Calculated properties

revPBE run on V2TaMoP4 in P-6m2, -3% biaxial strain in the (0001) plane, other dimensions held finished: density of states N(E) averaged over approximately E_F ± 0.4 eV = 0.368 states/eV per atom
LDA run on CaCdZn10 in P6/mmm, +3.6% uniaxial strain along [11-20] finished: density of states N(E) averaged over approximately E_F ± 0.4 eV = 0.328 states/eV per atom
PBE run on orthorhombic Al8Cu2PtAg in C222 (remark: doubtful) finished: density of states N(E) averaged over approximately E_F ± 0.4 eV = 0.342 states/eV per atom
revPBE run on Sn2GeSiS8 in Cmm2 finished: density of states N(E) averaged over approximately E_F ± 0.4 eV = 0.186 states/eV per atom
r2SCAN run on orthorhombic Ta2NaO5 in Cmmm finished: density of states N(E) averaged over approximately E_F ± 0.4 eV = 0.159 states/eV per atom
PBEsol run on orthorhombic TiHf3Se8 in Cmmm (remark: doubtful) finished: density of states N(E) averaged over approximately E_F ± 0.4 eV = 0.499 states/eV per atom
LDA run on monoclinic SnGeSb4Te8 in C2/m, -2.4% (100) biaxial strain, out-of-plane dimension fixed finished: density of states N(E) averaged over approximately E_F ± 0.4 eV = 0.427 states/eV per atom
revPBE run on hexagonal Mo3W4N7 in P-6m2, P-6m2 configuration, 14% heteroatomic pairs finished: density of states N(E) averaged over approximately E_F ± 0.4 eV = 0.535 states/eV per atom
LDA run on orthorhombic W2VTiN2 in C2221, ε_biax = -1% in the (001) plane finished: density of states N(E) averaged over approximately E_F ± 0.4 eV = 0.422 states/eV per atom, E(ε) − E(0) = 4.095 meV per atom, mean in-plane normal stress in the tension-positive convention = -6.195 GPa
vdW-DF run on trigonal In3B5N8 in P3m1 finished: density of states N(E) averaged over approximately E_F ± 0.4 eV = 0.262 states/eV per atom
PBE run on monoclinic FeCo in C2/m (remark: doubtful) finished: density of states N(E) averaged over approximately E_F ± 0.4 eV = 1.407 states/eV per atom, spin polarisation of the electronic states near the Fermi level = -23.91 %, largest single-site spin moment (m_max) = 2.522 Bohr magnetons; vs measured: FeCo (Pm-3m): ordered moment = 2.9 μB (for Fe)
PBEsol run on trigonal TaWS2Se2 in P3m1, at the lattice parameters of WVS2Se2 finished: density of states N(E) averaged over approximately E_F ± 0.4 eV = 0.353 states/eV per atom